DFT results

At the RPBE + harmonic transition-state theory on rescaled r2SCAN geometries and vibrations level, S interstitial migration in CuAl2 (I4/mcm) (fastest direction: [001]) (remark: not checked against measurements; most of the impurity would be trapped at vacancies, so a measured diffusivity would be lower) shows a log10 of the diffusivity in m²/s (100 °C) of -19.2, a log10 of the diffusivity in m²/s (400 °C) of -13.3, a log10 of the diffusivity in m²/s (800 °C) of -10.5, an activation energy of diffusion (Arrhenius slope at 400 °C) of 0.99 eV and a log10 of the diffusion prefactor D0 in m²/s (400 °C) of -5.9.
At the RPBE + harmonic transition-state theory on rescaled r2SCAN geometries and vibrations level, N migration by the interstitial mechanism in Pd2Si (P-62m) (in the fastest direction, along [001]) (remark: not checked against measurements; one saddle of the network is mostly a move of host atoms, with an assumed prefactor) shows a log10 of the diffusivity in m²/s (100 °C) of -21.0, a log10 of the diffusivity in m²/s (400 °C) of -14.7, a log10 of the diffusivity in m²/s (800 °C) of -11.8, an activation energy of diffusion (Arrhenius slope at 400 °C) of 1.05 eV and a log10 of the diffusion prefactor D0 in m²/s (400 °C) of -6.8.